Task: estimate the r2SCAN result for NiB [I41/amd].
Answer: calculated energy band gap 0.00 eV
Measurements on NiB (Cmcm) find a band gap of 0 eV (metallic, no gap).

Task: estimate the r2SCAN+U result for FeO [Fddd].
Answer: calculated energy band gap 1.59 eV

Q: What does HSE06 give for AgAcO2 [R-3m]?
A: The calculated energy band gap is 3.95 eV.

Q: What does r2SCAN+U give for Cs3CoO6 [Ima2]?
A: The calculated energy band gap is 0.64 eV.

Q: What does r2SCAN+rVV10 give for LiNH3Cl [P21]?
A: The calculated energy band gap is 5.61 eV.

Task: estimate the DD-r2SCANH with spin-orbit coupling result for AgLuTe2 [P-3m1].
Answer: calculated energy band gap 1.03 eV

Q: What does r2SCAN+rVV10 give for FeBrF [P21/c]?
A: The calculated energy band gap is 0.93 eV.

Q: What does DD-r2SCANH with spin-orbit coupling give for AgAsF6 [R-3m]?
A: The calculated energy band gap is 7.71 eV.

Task: estimate the HSE06 result for CdMgBaAs2 [I-4m2].
Answer: calculated energy band gap 0.88 eV

Task: estimate the HSE06 result for Rb2InGaF6 [Fm-3m].
Answer: calculated energy band gap 4.38 eV

Q: What does r2SCAN+rVV10 give for FeCoCs3O5 [R3m]?
A: The calculated energy band gap is 0.95 eV.

Q: What does r2SCAN give for Ir3Ti2Hf3 [P63/mcm]?
A: The calculated energy band gap is 0.00 eV.